{"compound": "Ga2AlN3", "space_group": "Immm", "system": "(010) surface, 6.2 Å film", "method": "DFT (PBEsol)", "electron affinity [eV]": 4.16}
{"compound": "PbSiCTe", "system": "two-dimensional crystal", "method": "PW91", "remark": "doubtful", "electron affinity [eV]": 3.39}
{"compound": "Sb2Te3", "space_group": "R-3m", "system": "sheet, 1 layer", "method": "rSCAN", "electron affinity [eV]": 4.10}
{"compound": "Ga3P2As", "space_group": "P3m1", "system": "(11-20) surface, 3.9 Å film", "method": "DFT (PBE)", "electron affinity [eV]": 3.68}
{"compound": "3C-SiC", "space_group": "F-43m", "system": "(110) surface, 9.3 Å film, hydrogen-capped", "method": "DFT (PBEsol)", "electron affinity [eV]": 3.18}
{"compound": "ordered W₀.₅Mo₀.₅O₃", "space_group": "Pm", "system": "two-dimensional crystal, 1-layer", "method": "DFT (PBE)", "remark": "doubtful", "electron affinity [eV]": 7.12}
{"compound": "gallium(III) arsenide (GaAs)", "system": "(110)-oriented slab, roughly 8 angstroms thick", "method": "HSE06@PBE", "electron affinity [eV]": 3.67}
{"compound": "rhombohedral tungsten disulphide", "system": "two-dimensional crystal, thickness of 2 layers", "method": "DFT (PBEsol)", "remark": "doubtful", "electron affinity [eV]": 3.97}
{"compound": "beta-Ge3N4", "space_group": "P63/m", "system": "(0001) surface, 6.2 Å film", "method": "DFT (PBE)", "electron affinity [eV]": 5.04}
{"compound": "ordered Hf₀.₅Ti₀.₅O₂", "system": "(001)-oriented slab, around 7 Å in thickness, indices relative to the ordered structure's axes", "method": "DFT (PBEsol)", "electron affinity [eV]": 4.14}
{"compound": "magnesium tetrahydroaluminate (MgAl₂H₈)", "system": "Cd-on-Al substitution in a sheet, 1 in every 8 substituted", "method": "DFT (PBEsol)", "remark": "doubtful", "electron affinity [eV]": 5.74}
{"compound": "ordered In₀.₅Ga₀.₅S", "space_group": "R3m", "system": "two-dimensional crystal, 1-layer", "method": "DFT-LDA", "remark": "doubtful", "electron affinity [eV]": 4.76}
{"compound": "ordered NiCl₁.₅Br₀.₅", "space_group": "C2/m", "system": "two-dimensional crystal, 1-layer", "method": "DFT (PBE)", "electron affinity [eV]": 5.33}
{"compound": "KCaCO₃F (112̄0) surface", "space_group": "P6̄m2", "system": "12.9-Å-thick slab", "method": "hybrid DFT (HSE06)", "electron affinity [eV]": 1.51}
{"compound": "B2 muriate of potash (110) surface", "system": "7.9-Å-thick slab", "method": "DFT (r2SCAN)", "electron affinity [eV]": 0.80, "experiment": "KCl (Fm-3m): electron affinity = 0.413 eV"}
{"compound": "Al₂NP (112̄0) surface", "space_group": "P3m1", "system": "3.5-Å-thick slab", "method": "HSEsol", "electron affinity [eV]": 2.86}
{"compound": "H4SnN2F2", "space_group": "C2/m", "system": "sheet, 2 layers", "method": "vdW-DF-C09", "electron affinity [eV]": 2.51}
{"compound": "ordered In₀.₂Ga₀.₈P (112̄0) surface", "space_group": "R3m", "system": "7.8-Å-thick slab", "method": "DFT (PBEsol)", "electron affinity [eV]": 4.17}
{"compound": "ordered Hf₀.₇₅Zr₀.₂₅S₂", "space_group": "P3̄m1", "system": "two-dimensional crystal, thickness of 2 layers", "method": "DFT-LDA", "electron affinity [eV]": 5.64}
{"compound": "YInP2", "space_group": "R-3m", "system": "(11-20) surface, 4.0 Å film", "method": "DFT (PBE)", "electron affinity [eV]": 3.67}
{"compound": "Ge2PBr", "space_group": "Pmn21", "system": "sheet, 1 layer", "method": "DFT-LDA", "electron affinity [eV]": 4.59}
{"compound": "wurtzite cadmium(II) selenide (101̄0) surface", "system": "11.4-Å-thick slab", "method": "WC", "electron affinity [eV]": 4.59, "experiment": "CdSe (P63mc): electron affinity = 4.95 eV (approximate value)"}
{"compound": "ordered W₀.₂₅Mo₀.₇₅S₂", "space_group": "Pm", "system": "two-dimensional crystal, thickness of 2 layers", "method": "HSE06@PBE", "remark": "doubtful", "electron affinity [eV]": 3.70}
{"compound": "rock-salt caesium iodide (110) surface", "system": "10.8-Å-thick slab", "method": "SCAN", "electron affinity [eV]": 1.22, "experiment": "CsI (Pm-3m): electron affinity = 0.1 eV"}